{"compound": "Zr–O bond cleavage in ZrF₃-OZr(OH)₃ (a cluster model of ZrO₂) by HF₂⁻ in aqueous solution", "system": "3 additional explicit waters, etchant concentration 1 mol/L, via initial coordination of the entering group to the metal", "method": "ωB97M-V/C-PCM//B3LYP-D4", "remark": "this method missed its lab check; includes the metal's uptake of water; the metal may hold too few waters; forms with a further bridge, which can be much lower, were left out", "relative Gibbs energy of the pre-reactive complex (25 °C, separated reactants as zero) [kJ/mol]": -118.9, "G_rel of the Zr–F bond-forming, H-transfer transition state TS1 (25 °C, zero at separated reactants) [kJ/mol]": -115.3, "ΔG(INT1) at 25 °C relative to separated reactants (scissile bond intact, incoming non-water ligand coordinated to the metal) [kJ/mol]": -194.5, "ΔG(separated reactants → TS2) for Zr–F bond formation with transfer of H at 25 °C [kJ/mol]": -143.8, "ΔG(IM2) relative to isolated reactants (bond unbroken, new metal-bound group other than H₂O, T = 25 °C) [kJ/mol]": -222.6, "G(TS3, 2 H transfers) − ΣG(isolated reactants) at 25 °C [kJ/mol]": -189.6}
{"compound": "Si–O bond cleavage in Si(OSiH₃)₂F-OSiH₃ (a cluster model of SiO₂) by NH₃ in aqueous solution", "system": "associative pathway, 3 additional explicit waters, etchant concentration 1 mol/L", "method": "ωB97M-V/SMD//B3LYP-D4", "remark": "this method missed its lab check", "relative Gibbs energy of the pre-reactive complex (25 °C, separated reactants as zero) [kJ/mol]": 32.3, "Gibbs free energy change at 25 °C from the separated reactants to transition state 1 (Si-N bond-forming step) [kJ/mol]": 56.5, "G(first intermediate, adduct) − G(separated reactants) at 25 °C [kJ/mol]": 25.8, "G(TS2) − ΣG(isolated reactants) for the Si–O bond-forming step at 25 °C [kJ/mol]": 57.6, "Gibbs free energy change from the separated reactants to the second intermediate, an adduct, at 25 °C [kJ/mol]": 43.5, "G(TS3, 3 H transfers) − ΣG(isolated reactants) at 25 °C [kJ/mol]": 78.5}
{"compound": "aqueous H₂O₂/H₃O⁺ oxidation of the Ge-Si bond in the SiGe model cluster Ge(SiH₃)(OH)₂-SiH₃", "system": "extra explicit H2O: 3, etchant: 1 M and preassociated, oxidation: multistep", "method": "PBE0-D3(BJ)/SMD//B3LYP-D4", "remark": "this method missed its lab check", "relative Gibbs energy of the pre-reactive complex (25 °C, separated reactants as zero) [kJ/mol]": -3.0, "ΔG(IM1) vs. separated reactants (bond intact, 25 °C) [kJ/mol]": 63.9, "G_rel(TS2) at 25 °C (Ge–Si bond rupture, isolated reactants = 0) [kJ/mol]": 84.0, "Gibbs free energy of the second intermediate (bond cleaved, nothing in its place) relative to the separated reactants at 25 °C [kJ/mol]": 13.6, "Gibbs energy of the third transition state relative to the separated reactants (Ge-O forms, O-O breaks and 2 H transfers, 25 °C) [kJ/mol]": 58.1, "free energy of the product complex with respect to the isolated reactants at 25 °C [kJ/mol]": -438.5}
{"compound": "Si–O bond cleavage in Si(NHSiH₃)(OSiH₃)(OH)-OSiH₃ (silicon oxynitride cluster model) via acid hydrolysis with H₃O⁺ in water", "system": "associative pathway, 3 additional explicit waters, etchant concentration 1 mol/L", "method": "r2SCAN-D4/SMD//B3LYP-D4", "remark": "this method missed its lab check", "relative Gibbs energy of the pre-reactive complex (25 °C, separated reactants as zero) [kJ/mol]": 28.0, "Gibbs free energy change at 25 °C from the separated reactants to transition state 1 (Si-O bond-forming step) [kJ/mol]": 48.4, "G(first intermediate, adduct) − G(separated reactants) at 25 °C [kJ/mol]": 30.6, "Gibbs free energy change from the separated reactants to the second intermediate, an adduct, at 25 °C [kJ/mol]": 34.9, "relative Gibbs energy of the third transition state (hydrogen transfer, 25 °C, separated reactants = 0) [kJ/mol]": 42.8, "Gibbs free energy of the third intermediate (adduct) relative to the separated reactants at 25 °C [kJ/mol]": 47.4}
{"compound": "oxidation of the Ge–H bond in the germanium cluster model Ge(GeH₃)F₂-H by HO₂⁻ in water", "system": "3 additional explicit water molecules, 1 M etchant, stepwise oxidation", "method": "ωB97M-V/SMD//B3LYP-D4", "remark": "this method missed its lab check", "relative Gibbs energy of the pre-reactive complex (25 °C, separated reactants as zero) [kJ/mol]": 18.6, "free energy of the adduct intermediate relative to the isolated reactants at 25 °C [kJ/mol]": -29.3, "free energy of the product complex with respect to the isolated reactants at 25 °C [kJ/mol]": -429.0}
{"compound": "Si–H bond scission by HF(aq) in the Si(SiH₃)F₂–H cluster model of Si", "system": "associative pathway, 3 additional explicit waters, etchant concentration 1 mol/L", "method": "ωB97M-V/C-PCM//B3LYP-D4", "remark": "this method missed its lab check", "relative Gibbs energy of the pre-reactive complex (25 °C, separated reactants as zero) [kJ/mol]": 20.7, "G_rel of the Si–F bond-forming, H-transfer transition state TS1 (25 °C, zero at separated reactants) [kJ/mol]": 28.4, "free energy of the adduct intermediate relative to the isolated reactants at 25 °C [kJ/mol]": 26.5, "Gibbs energy change from the separated reactants to transition state 2 (Si–H bond scission accompanied by hydrogen transfer) at 25 °C [kJ/mol]": 57.8, "free energy of the product complex with respect to the isolated reactants at 25 °C [kJ/mol]": -64.7}
{"compound": "the aqueous cleavage of the Ge-F bond of [GeF4-F]⁻ by acid hydrolysis with H3O⁺", "system": "3 further explicit waters, etchant at 1 mol/L, associative path", "method": "LC-ωPBE-D3(BJ)/SMD//B3LYP-D4", "remark": "this method missed its lab check", "relative Gibbs energy of the pre-reactive complex (25 °C, separated reactants as zero) [kJ/mol]": 31.1, "free energy of the adduct intermediate relative to the isolated reactants at 25 °C [kJ/mol]": 11.4, "free energy of the second transition state (Ge–F bond breaking and 2 hydrogen transfers) with respect to the isolated reactants at 25 °C [kJ/mol]": 63.0, "free energy of the product complex with respect to the isolated reactants at 25 °C [kJ/mol]": 22.9}
{"compound": "Si-N bond-breaking reaction in wet etching of silicon nitride by aqueous HF plus H₃O⁺ (cluster model Si(NH₂)₂F-NH₂)", "system": "3 extra explicit H2O, [preassociated etchant] = 1 M, associative mechanism", "method": "ωB97M-V/SMD//B3LYP-D4", "remark": "this method missed its lab check", "relative Gibbs energy of the pre-reactive complex (25 °C, separated reactants as zero) [kJ/mol]": -18.6, "Gibbs activation energy ΔG‡ of TS1 measured from the separate reactants (3 H transfers with formation of the Si-F bond, 25 °C) [kJ/mol]": -10.3, "G(first intermediate, adduct) − G(separated reactants) at 25 °C [kJ/mol]": -111.6, "Gibbs free energy change from the separated reactants to the second intermediate, an adduct, at 25 °C [kJ/mol]": -110.4, "G(TS2) − ΣG(isolated reactants) for the Si–O bond-forming step at 25 °C [kJ/mol]": -84.2, "Gibbs free energy of the third intermediate (adduct) relative to the separated reactants at 25 °C [kJ/mol]": -113.7}
{"compound": "the aqueous cleavage of the Y-O bond of Y(OH)F(H2O)-OY(OH)2(H2O) (a cluster model of Y2O3) by OH⁻", "system": "3 further explicit waters, etchant at 1 mol/L, hydrolysis", "method": "r2SCAN-D4/SMD//B3LYP-D4", "remark": "this method missed its lab check; includes the metal's uptake of water; the metal may hold too few waters; forms with a further bridge, which can be much lower, were left out", "relative Gibbs energy of the pre-reactive complex (25 °C, separated reactants as zero) [kJ/mol]": -86.9, "Gibbs energy of the activated complex for yttrium–oxygen bond rupture minus that of the isolated reactants at 25 °C [kJ/mol]": -52.5, "free energy of the product complex with respect to the isolated reactants at 25 °C [kJ/mol]": -54.6}
{"compound": "reaction of aqueous HF with GeH(SiH₃)(OH)-H (a cluster model of SiGe) that breaks the Ge-H bond", "system": "associative pathway, 3 additional explicit waters, etchant concentration 1 mol/L", "method": "ωB97M-V/C-PCM//B3LYP-D4", "remark": "this method missed its lab check", "relative Gibbs energy of the pre-reactive complex (25 °C, separated reactants as zero) [kJ/mol]": 19.9, "Gibbs activation energy ΔG‡ of TS1 measured from the separate reactants (4 H transfers with formation of the Ge-F bond, 25 °C) [kJ/mol]": 68.7, "free energy of the adduct intermediate relative to the isolated reactants at 25 °C [kJ/mol]": 4.6, "Gibbs energy ΔG of the second TS (germanium–hydrogen bond cleavage and 4 hydrogen transfers) relative to the separate reactants at 25 °C [kJ/mol]": 132.2, "free energy of the product complex with respect to the isolated reactants at 25 °C [kJ/mol]": -10.8}
{"compound": "the aqueous cleavage of the V-O bond of VO(OH)2-OVO(OH)2 (a cluster model of V2O5) by H3PO4", "system": "3 further explicit waters, etchant at 1 mol/L, a path on which the metal first binds the new group", "method": "ωB97M-V/SMD//B3LYP-D4", "remark": "this method missed its lab check; includes the metal's uptake of water; the metal may hold too few waters; forms with a further bridge, which can be much lower, were left out", "relative Gibbs energy of the pre-reactive complex (25 °C, separated reactants as zero) [kJ/mol]": 36.1, "Gibbs free energy change at 25 °C from the separated reactants to transition state 1 (V-O bond-forming step) [kJ/mol]": 41.7, "ΔG(INT1) at 25 °C relative to separated reactants (scissile bond intact, incoming non-water ligand coordinated to the metal) [kJ/mol]": 5.8, "ΔG(IM2) relative to isolated reactants (bond unbroken, new metal-bound group other than H₂O, T = 25 °C) [kJ/mol]": 37.4, "Gibbs free energy of TS3 (V-O bond cleavage) relative to the separated reactants at 25 °C [kJ/mol]": 49.2, "free energy of the product complex with respect to the isolated reactants at 25 °C [kJ/mol]": 33.3}
{"compound": "the aqueous oxidation of the Si-Si bond of Si(SiH3)F2-SiH3 (a cluster model of silicon) by H2O2 with HCl", "system": "3 further explicit waters, etchant at 1 mol/L, its parts already together, multistep oxidation", "method": "LC-ωPBE-D3(BJ)/SMD//B3LYP-D4", "remark": "this method missed its lab check", "relative Gibbs energy of the pre-reactive complex (25 °C, separated reactants as zero) [kJ/mol]": 20.4, "free energy of the adduct intermediate relative to the isolated reactants at 25 °C [kJ/mol]": 54.0, "ΔG(TS2) vs. separated reactants (Si–O formation, Si–Si and O–O scission, H transfer, 25 °C) [kJ/mol]": 92.7, "free energy of the product complex with respect to the isolated reactants at 25 °C [kJ/mol]": -532.9}
{"compound": "the aqueous cleavage of the Si-N bond of Si(NH2)3-NHBH2 (a cluster model of SiBN) by F⁻", "system": "3 further explicit waters, etchant at 1 mol/L, associative path", "method": "r2SCAN-D4/SMD//B3LYP-D4", "remark": "this method missed its lab check", "relative Gibbs energy of the pre-reactive complex (25 °C, separated reactants as zero) [kJ/mol]": 19.3, "Gibbs free energy change at 25 °C from the separated reactants to transition state 1 (Si-F bond-forming step) [kJ/mol]": 62.5, "free energy of the adduct intermediate relative to the isolated reactants at 25 °C [kJ/mol]": 31.2, "free energy of the second transition state (Si–N bond breaking and hydrogen transfer) with respect to the isolated reactants at 25 °C [kJ/mol]": 98.9, "free energy of the product complex with respect to the isolated reactants at 25 °C [kJ/mol]": -23.2}
{"compound": "aqueous cleavage of the Si-Cl bond of Si(OSiH3)(OH)2-Cl (a cluster model of SiO2 with leftover Cl) by HF", "system": "associative pathway, 3 additional explicit waters, etchant concentration 1 mol/L", "method": "r2SCAN-D4/SMD//B3LYP-D4", "remark": "this method missed its lab check", "relative Gibbs energy of the pre-reactive complex (25 °C, separated reactants as zero) [kJ/mol]": 10.3, "Gibbs activation energy ΔG‡ of TS1 measured from the separate reactants (2 H transfers with formation of the Si-F bond, 25 °C) [kJ/mol]": 38.4, "free energy of the adduct intermediate relative to the isolated reactants at 25 °C [kJ/mol]": 12.3, "G_rel(TS2) at 25 °C (Si–Cl bond rupture, isolated reactants = 0) [kJ/mol]": 14.0, "free energy of the product complex with respect to the isolated reactants at 25 °C [kJ/mol]": -37.6}
{"compound": "hydrolysis of the In–N bond in the InN cluster model In(OH)₂(H₂O)-NH₂ by H2O in aqueous solution", "system": "hydrolysis in pure H₂O, 3 explicit waters in addition to the reactants", "method": "ωB97M-V/C-PCM//B3LYP-D4", "remark": "this method missed its lab check; includes the metal's uptake of water; the metal may hold too few waters", "relative Gibbs energy of the pre-reactive complex (25 °C, separated reactants as zero) [kJ/mol]": -14.9, "Gibbs energy of the activated complex for indium–nitrogen bond rupture minus that of the isolated reactants at 25 °C [kJ/mol]": 28.4, "free energy of the product complex with respect to the isolated reactants at 25 °C [kJ/mol]": 7.7}
{"compound": "aqueous oxidation of the Si-Si bond of Si(OSiH3)(SiH3)2-SiH3 (a cluster model of silicon under its native oxide) by HO2⁻", "system": "3 additional explicit water molecules, 1 M etchant, stepwise oxidation", "method": "PBE0-D3(BJ)/SMD//B3LYP-D4", "remark": "this method missed its lab check", "relative Gibbs energy of the pre-reactive complex (25 °C, separated reactants as zero) [kJ/mol]": 23.3, "ΔG(IM1) vs. separated reactants (bond intact, 25 °C) [kJ/mol]": 18.0, "Gibbs energy of the second transition state relative to the separated reactants (Si-O forms and Si-O breaks, 25 °C) [kJ/mol]": 27.0, "Gibbs free energy change from the separated reactants to the second intermediate, an adduct, at 25 °C [kJ/mol]": 6.0, "Gibbs energy of the third transition state relative to the separated reactants (Si-O forms, Si-Si breaks and O-O breaks, 25 °C) [kJ/mol]": 12.2, "free energy of the product complex with respect to the isolated reactants at 25 °C [kJ/mol]": -500.3}